First-principles data

With r2SCAN+rVV10//rev-vdW-DF2, we obtain for *WO(OH)Cl₂ → *WO₂Cl₂ + *H over W(110) (remark: this method puts whole depositions too far uphill; a pose with a barely broken bond is lower) a reaction energy (each species adsorbed separately) of -0.84 eV. With r2SCAN+rVV10, we obtain for the reaction Mg* + 2 Cl* + 2 NMe3(g) → Mg vacancy + MgCl2(NMe3)2(g) at a top Mg atom (originally bonded to 5 Cl) on MgCl2(10-14) (1.56 nm² cell) (remark: not checked against measurements) an overall reaction energy per atom removed of 0.70 eV. Calculations on interstitial Mo in OH-containing a-SiO₂ at one OH group per six Si (charge q = +1, E_F − E_VBM = E_g/2, mean of the per-cell minimum-energy sites) with r2SCAN+rVV10 on r2SCAN geometries (remark: not checked against measurements; the glass is a bond-switching model; the glass settled further in some cells) yield a solution energy (against bulk Mo) of 2.59 eV and a solution energy (against a free Mo atom) of -3.40 eV. Calculations on a Ga atom (bonded to 4 O; 3.41 Å from the defect) at interstitial H (charge -1; as H on metal; nearest metals In at 1.9 Å, Ga at 2.0 Å, Zn at 2.6 Å, Ga at 3.1 Å and Zn at 3.4 Å) in amorphous-phase InGaZnO₄ with DFT (r2SCAN) (remark: such values missed their lab check; a learned potential made the glass; usually not the lowest form at this charge; the sign means little, as η is near 1) yield a quadrupole coupling C_Q of ⁷¹Ga of -15.7 MHz and a field-gradient asymmetry η of 0.90. Calculations on a Mo atom (in Cl3MoO; bonded to O and 3 Cl, and to Si of the surface) of reacted MoOCl4 (split into Cl3MoO (on Ni and Si) and Cl (on Si)) on bare Pnma-NiSi(010) (shortest cell edge along b) (at a coverage of 0.89/nm²) with r2SCAN on r2SCAN+rVV10 geometries (remark: the thin slab distorts; the surface is metastable, as it has a lower form; other products may be lower) yield a Bader charge of Mo (ground state) of 1.47 e, a Bader charge of Mo (with the core hole, counting its charge) of 1.05 e and an adsorbate's gain of Bader electrons with the core hole (which overstates the charge transfer) of 1.23. With harmonic transition-state theory on r2SCAN+rVV10//rev-vdW-DF2, we obtain for the reaction Al(C2H5)(Cp)* → Al(Cp)* + C2H5* on Al-terminated Al3Ta(110) (remark: the same calculation in rev-vdW-DF2 missed its lab check on barriers; no saddle was found on the path) a log10 of the forward rate constant in s⁻¹ (200 °C) of 10.6, a log10 of the forward rate constant in s⁻¹ (300 °C) of 11.0, a log10 of the forward rate constant in s⁻¹ (400 °C) of 11.4 and a log10 of the backward rate constant in s⁻¹ (300 °C, per site at unit coverages) of 13.0. Calculations on the gas-phase dissociative electron attachment e⁻ + HfHCl → HfH⁻ + Cl with B2GP-PLYP-D3(BJ)//ωB97X-D3(BJ) (remark: not checked against measurements) yield a thermochemical threshold energy at 0 K of 4.98 eV. Calculations on CoCp2 adsorbed on hydroxylated monoclinic ZrO2(-111), with 4.5 bridging OH per nm² (molecular adsorption, coverage 0.75 nm⁻²) with rev-vdW-DF2//r2SCAN+rVV10 (remark: not checked against measurements) yield an adsorption energy (negative if bound) of -0.78 eV.